Simulation summary

Calculations on RuO(OH)* → RuO* + OH* on Ru(0001) with harmonic transition-state theory on optB88-vdW//rev-vdW-DF2 (remark: the same calculation in rev-vdW-DF2 missed its lab check on barriers) yield a log10 of the rate constant of the forward reaction in s⁻¹ at 200 °C of 5.3, a log10 of the rate constant of the forward reaction in s⁻¹ at 300 °C of 6.7, a log10 of the rate constant of the forward reaction in s⁻¹ at 400 °C of 7.6 and a log10(k$_{rev}$/s⁻¹) at 300 °C, per site at unit coverages of 8.4. Calculations on the reaction Pt(MeCp)(CH3)3* → Pt(MeCp)(CH3)2* + CH3* on Si-terminated PtSi(011) (axes b < a < c) with harmonic transition-state theory on optB88-vdW//rev-vdW-DF2 (remark: the same calculation in rev-vdW-DF2 missed its lab check on barriers) yield a log10 of the rate constant of the forward reaction in s⁻¹ at 200 °C of 7.5, a log10 of the rate constant of the forward reaction in s⁻¹ at 300 °C of 8.4, a log10 of the rate constant of the forward reaction in s⁻¹ at 400 °C of 9.1, a log10(k$_{rev}$/s⁻¹) at 300 °C, per site at unit coverages of -15.3 and a log₁₀ of the surface reaction probability per collision from the gas phase at 300 °C of -0.6.